First-principles data

Compound  Symmetry  System  Functional  Theoretical bandgap energy [eV]
Li2BeSiTe4  P1, no. 1  (001) biaxial strain, ε∥ = +4.5%, ε⊥ = 0  hybrid DFT (HSE06)  1.43